When MgAl2O4 (R3m, rhombohedral) (-1.5% biaxial strain in (0001), no Poisson relaxation) is calculated with LAK, the hole mass (harmonic mean over directions) is 1.728 m_e, the energy relative to the unstrained cell is 7.565 meV/atom and the mean in-plane stress, positive in tension is -8.293 GPa.

When Na2Li2OSe (R3m, rhombohedral) is calculated with r2SCAN (remark: doubtful), the hole mass (harmonic mean over directions) is 0.773 m_e.

We ran PBE on a freestanding sheet of SnGeSe2 (biaxial strain ε∥ = +2%) and found that its hole mass (harmonic mean over directions) is 0.195 m_e.

When AlN (P6_3/mmc, hexagonal) is calculated with rev-vdW-DF2, the hole mass (harmonic mean over directions) is 1.963 m_e.

When Be3CS (P3m1, trigonal) is calculated with LDA (remark: doubtful), the hole mass (harmonic mean over directions) is 0.765 m_e.

We ran PBEsol on Al8P7As (Pmm2, orthorhombic) (uniaxial strain ε = +2% along [010]) and found that its hole mass (harmonic mean over directions) is 0.330 m_e, its energy relative to the unstrained cell is 2.975 meV/atom and its uniaxial stress, positive in tension is 2.303 GPa.

When Al3BAs4 (R3m, rhombohedral) is calculated with LDA, the hole mass (harmonic mean over directions) is 0.192 m_e.

When scheelite-type NaReO4 (+3.6% (001) biaxial strain) is calculated with WC (remark: doubtful), the hole mass (harmonic mean over directions) is 3.229 m_e.

We ran LDA on InGa7P8 (P3m1, trigonal) (+3% biaxial strain in (0001), no Poisson relaxation) and found that its hole mass (harmonic mean over directions) is 0.288 m_e and its mean in-plane stress, positive in tension is 5.590 GPa.

When SnHfS4 (P-3m1, trigonal) is calculated with AM05, the hole mass (harmonic mean over directions) is 0.719 m_e.

We ran PBE on Na2TaNbO6 (R-3, rhombohedral) (uniaxial strain ε = -3% along [0001]) (remark: doubtful) and found that its hole mass (harmonic mean over directions) is 3.233 m_e.

When HfS2O6 (Pa-3, cubic) is calculated with LDA, the hole mass (harmonic mean over directions) is 2.574 m_e.

When W4Se7Te (P3m1, trigonal) (-4.5% (0001) biaxial strain) is calculated with PBE+D3(BJ), the hole mass (harmonic mean over directions) is 0.619 m_e, the energy relative to the unstrained cell is 64.64 meV/atom and the mean in-plane stress, positive in tension is -12.21 GPa.

When Ba2SnTiO6 (Fm-3m, cubic) is calculated with PBE (remark: doubtful), the hole mass (harmonic mean over directions) is 1.091 m_e.

We ran LAK on Sn3N4 (P31c, trigonal) (remark: doubtful) and found that its hole mass (harmonic mean over directions) is 1.554 m_e.

We ran PBEsol on a freestanding sheet of PtS2 (biaxial strain ε∥ = +2%) and found that its hole mass (harmonic mean over directions) is 0.765 m_e, its energy relative to the unstrained cell is 9.268 meV/atom and its mean in-plane stress, positive in tension is 2.141 N/m.